Simulation summary

InGa3P3Sb [Pmm2], -1.2% uniaxial strain along [100] | PBE | longest distance from P to its first shell of neighbours 2.582 Å | mean transverse strain 0.264 %
ordered In0.75Ga0.25P [Pmmm], under 3 GPa pressure | PBEsol | longest distance from P to its first shell of neighbours 2.656 Å | change in volume -4.805 %
InGa3P4 [Cm], +2.4% biaxial strain in the (100) plane | PBEsol | longest distance from P to its first shell of neighbours 2.545 Å | strain normal to the (100) plane -1.133 %
Au2P3 [C2/m], +4.5% uniaxial strain along [001] | r2SCAN | longest distance from P to its first shell of neighbours 2.357 Å | mean transverse strain -1.444 %
ordered TaAs0.5P0.5 [Imm2] | PBE | longest distance from P to its first shell of neighbours 2.566 Å
Mg2Zn2Si4P3N5 [P1], +2% uniaxial strain along [100] | PBE | longest distance from P to its first shell of neighbours 2.404 Å | mean transverse strain -0.506 %
ordered Pt5Ga0.5Al0.5P [Pmmm], -1.5% uniaxial deformation along [100] | PBEsol | longest distance from P to its first shell of neighbours 2.448 Å | mean transverse strain 0.624 %
ordered In0.8Al0.2P [Cm], -1.5% uniaxial deformation along [010] | PBEsol | longest distance from P to its first shell of neighbours 2.554 Å | mean transverse strain 0.419 %
Mo4WTaP6 [Pmm2], biaxially strained by -0.8% in the (010) plane | PBEsol | longest distance from P to its first shell of neighbours 2.484 Å | strain normal to the (010) plane 0.529 %
Ga6NP5 [C222], +1.2% biaxial strain in the (001) plane | PBE | longest distance from P to its first shell of neighbours 2.413 Å | strain normal to the (001) plane -1.030 %
CdP4 (cadmium tetraphosphide) [P21/c], +1.5% uniaxial deformation along [001] | PBEsol | longest distance from P to its first shell of neighbours 2.279 Å | mean transverse strain -0.433 %
AlIn5P6 [Cm], -1% uniaxial deformation along [001] | PBEsol | longest distance from P to its first shell of neighbours 2.559 Å | mean transverse strain 0.280 %